Computed values

GGA-PBEsol run on Ir4Pt4Cu3Ni3 (P1, triclinic) finished: volume = 13.1 Å^3/atom